Simulation summary

wurtzite AlN (space group No. 186), hafnium-sulfur pair (Hf(Al)–S(N)), charge 0, spin 1, about C3v symmetry, nucleus: Al with 3 N at 1.85 to 1.87 Å and 1 S at 2.19 Å, 3.76 Å from the atom with the most spin, mean of 3 alike | HSE (remark: the isotropic part lacks core polarization) | principal ²⁷Al hyperfine coupling of smallest magnitude: 23.1 MHz | intermediate-magnitude principal component of A(²⁷Al): 23.4 MHz | largest-magnitude principal value of the ²⁷Al hyperfine tensor: 29.1 MHz
α-Al₂O₃, zirconium-hydrogen pair (Zr(Al)–Hᵢ), charge +1, spin 1/2, about C1 symmetry, nucleus: Al with 6 O at 1.83 to 2.04 Å, 3.36 Å from the atom with the most spin | HSE (remark: this charge is never the stable one; the isotropic part lacks core polarization) | principal ²⁷Al hyperfine coupling of smallest magnitude: 6.90 MHz | intermediate-magnitude principal component of A(²⁷Al): 7.06 MHz | largest-magnitude principal value of the ²⁷Al hyperfine tensor: 11.3 MHz